Hg3O14V4Zn [C2]
functional: DFT-r2SCAN
remark: doubtful: the cell and its end members may not have kept one structure
E_mix (ref. Zn2V2O7 and Hg2V2O7, both C2/m): 4.450 meV per atom